Simulation summary

- Sn₂Mn₂Ba (space group I4/mmm, no. 139), Va_Ba⁰ center, supercell size: 25 atoms: DFT-LDA density of states within about 0.4 eV of the Fermi level 0.628 states/eV per atom, net spin moment of the cell 0.001 μB, largest spin moment on one atom 3.316 μB
- Ba2MgAl3Ge4 (space group C222), Pb substituting for Al (5-fold site), 1 in 9: HISS density of states within about 0.4 eV of the Fermi level 0.237 states/eV per atom
- CuSr₂O₃ (space group Immm, no. 71): r2SCAN+D3(BJ) density of states within about 0.4 eV of the Fermi level 0.125 states/eV per atom
- Sc₈C₂O (space group C2/m, no. 12), Hᵢ⁰ center, supercell size: 33 atoms: r2SCAN meta-GGA density of states within about 0.4 eV of the Fermi level 0.962 states/eV per atom
- MoW₂NbB₄ (space group Amm2, no. 38), Va_W⁰ center, supercell size: 24 atoms: MS-PBEl (remark: doubtful: the average over energy may be far from the value at the Fermi level itself, and can even change the other way) density of states within about 0.4 eV of the Fermi level 0.342 states/eV per atom
- ordered Zr₀.₅Ti₀.₅Te₀.₇₅SeS₀.₂₅ (space group Pm, no. 6): r2SCAN+D3(BJ) density of states within about 0.4 eV of the Fermi level 0.298 states/eV per atom, energy of mixing from ZrTiSe2S2 and ZrTiTe2Se2 in the P2/m structure 11.13 meV/atom
- Ti₃Se₅ (space group P1̄, no. 2), Va_Se⁰ center (site 4 of 5), supercell size: 32 atoms: DFT-LDA density of states within about 0.4 eV of the Fermi level 0.784 states/eV per atom
- LiCu3MnSe4 (space group P-43m), Bi substituting for Mn, 1 in 4: r2SCAN meta-GGA density of states within about 0.4 eV of the Fermi level 0.463 states/eV per atom, spin polarisation near the Fermi level 56.99 %, net spin moment of the cell 8.014 μB, largest spin moment on one atom 3.687 μB
- RhTi₂ (space group I4/mmm, no. 139), Au_Ti center, 1 out of 18: HSE06 hybrid DFT density of states within about 0.4 eV of the Fermi level 0.405 states/eV per atom
- Pt₂Rh₂TiScMg₂ (space group P4̄2m, no. 111): HSE06 hybrid DFT density of states within about 0.4 eV of the Fermi level 0.373 states/eV per atom
- Ti2MoSi2 (space group P4/mbm), neutral Ti-on-Mo antisite, 40-atom cell: OFR2 density of states within about 0.4 eV of the Fermi level 0.488 states/eV per atom
- Sc3Au2Al4 (space group C2/m): HSE06 hybrid DFT density of states within about 0.4 eV of the Fermi level 0.434 states/eV per atom
- Sn₃Ge₄ (space group P1̄, no. 2): optPBE-vdW density of states within about 0.4 eV of the Fermi level 0.084 states/eV per atom
- Ru₈V (space group I4/mmm, no. 139): HSE06 hybrid DFT density of states within about 0.4 eV of the Fermi level 0.884 states/eV per atom
- Zn₃AuMg₄ (space group R3̄m, no. 166), Pd_Au center, 1 out of 4: r2SCAN+SOC density of states within about 0.4 eV of the Fermi level 0.286 states/eV per atom
- Cr3Si-type AlNb₃, Ni_Al center, 1 out of 8: r2SCAN meta-GGA density of states within about 0.4 eV of the Fermi level 1.159 states/eV per atom